Simulation summary

- loss of H⁺ from [Zr(C₂H₃O₂)(OH)(H₂O)₅]²⁺ with uptake of H₂O, giving [Zr(C₂H₃O₂)(OH)₂(H₂O)₅]⁺ in aqueous solution, ligand, in any protonation state: acetate: r²SCAN-D4/SMD//B3LYP-D4 with no outer waters and a literature proton hydration energy (remark: the same calculation in ωB97M-V/SMD missed its lab check; the method's mean absolute error on like measurements is 4.0 log units) acidity constant pK_a at 25 °C 2.6